Computed values

An O atom (bonded to 3 Ga; 2.78 Å from the defect) at an O vacancy holding one H (charge -1; as H on metal; the missing O was bonded to 3 Ga; nearest metals Ga at 1.9 Å, Ga at 2.4 Å, Ga at 2.5 Å, Ga at 2.7 Å and Zn at 3.4 Å) in a-InGaZnO4 obtained at a quenching rate of 3 K ps⁻¹ was studied in DFT-r2SCAN (remark: not checked against measurements; a learned potential made the glass; it may ionize in a larger cell; metals trap two of the electrons, and in HSE06 such forms are almost never as stable as charge +1; without the cell's charged background, about 0.2 eV higher per unit of positive charge; with the core hole its sign may differ), where its initial-state ΔBE(O 1s) vs. the O mean in the defect-free film equals 0.22 eV and its ΔEB(O 1s, initial state) with respect to the same site in the defect-free cell equals 0.01 eV.